Simulation summary

Crystal	Symmetry	Method	Result
MnV2S4	C2/m	r²SCAN shifted to the HSE06 gap	refractive index at long wavelengths 3.24; electronic permittivity 10.5; refractive index at 589 nm 3.61; birefringence at long wavelengths 0.381; birefringence at 589 nm 0.509; onset of direct absorption at 1 per μm 1.57 eV
CsPu(SO4)2	#2	r²SCAN shifted to the HSE06 gap	refractive index at long wavelengths 1.58; electronic permittivity 2.49; refractive index at 589 nm 1.59; birefringence at long wavelengths 0.015; birefringence at 589 nm 0.016; Abbe number 72
C6H10INO2	#2	r²SCAN+rVV10 shifted to the HSE06 gap	refractive index at long wavelengths 1.71; electronic permittivity 2.94; refractive index at 589 nm 1.74; birefringence at long wavelengths 0.226; birefringence at 589 nm 0.250; Abbe number 39
C20H11NO2	#15	r²SCAN+rVV10 shifted to the HSE06 gap	refractive index at long wavelengths 2.02; electronic permittivity 4.07; refractive index at 589 nm 2.18; birefringence at long wavelengths 0.633; birefringence at 589 nm 0.877; onset of direct absorption at 1 per μm 2.75 eV
Li2InSbS4	#10	r²SCAN shifted to the HSE06 gap	refractive index at long wavelengths 2.91; electronic permittivity 8.45; refractive index at 589 nm 3.43; birefringence at long wavelengths 0.169; birefringence at 589 nm 0.620; onset of direct absorption at 1 per μm 2.13 eV
CuScSnS3	#62	r²SCAN shifted to the HSE06 gap	refractive index at long wavelengths 2.84; electronic permittivity 8.08; refractive index at 589 nm 3.17; birefringence at long wavelengths 0.120; birefringence at 589 nm 0.162; onset of direct absorption at 1 per μm 2.51 eV
AmICl	#62	r²SCAN+rVV10 shifted to the HSE06 gap	refractive index at long wavelengths 2.25; electronic permittivity 5.06; refractive index at 589 nm 2.42; birefringence at long wavelengths 0.053; birefringence at 589 nm 0.097; onset of direct absorption at 1 per μm 2.26 eV
Ge2P2S6	P21/c	r²SCAN shifted to the HSE06 gap	refractive index at long wavelengths 2.60; electronic permittivity 6.77; refractive index at 589 nm 2.80; birefringence at long wavelengths 0.148; birefringence at 589 nm 0.180; Abbe number 9.9
K2MnHfSe4	#10	r²SCAN+rVV10 shifted to the HSE06 gap	refractive index at long wavelengths 2.52; electronic permittivity 6.37; refractive index at 589 nm 2.95; birefringence at long wavelengths 0.295; birefringence at 589 nm 0.776; onset of direct absorption at 1 per μm 1.49 eV
C10H22N2O	C2/c	r²SCAN+rVV10 shifted to the HSE06 gap	refractive index at long wavelengths 1.60; electronic permittivity 2.57; refractive index at 589 nm 1.62; birefringence at long wavelengths 0.012; birefringence at 589 nm 0.013; Abbe number 65
CuPt-ordered In2AsP	-	r²SCAN+rVV10 shifted to the HSE06 gap	refractive index at long wavelengths 3.21; electronic permittivity 10.3; refractive index at 589 nm 3.61; birefringence at long wavelengths 0.012; birefringence at 589 nm 0.015; onset of direct absorption at 1 per μm 0.92 eV
Tl2CoBr4	#11	r²SCAN+U+rVV10 shifted to the HSE06 gap	refractive index at long wavelengths 2.05; electronic permittivity 4.21; refractive index at 589 nm 2.12; birefringence at long wavelengths 0.080; birefringence at 589 nm 0.090; Abbe number 20